{"compound": "RuNiAl4", "space_group": "R-3m", "system": "biaxial ε_∥ = +2%, (10-10) plane", "method": "PBEsol", "density of electronic states g(E) within roughly 0.2 eV on either side of the Fermi level [states/eV per atom]": 0.542, "E(ε) − E(0) [meV/atom]": 6.595, "half-trace of the in-plane stress tensor (compression negative) [GPa]": 3.410}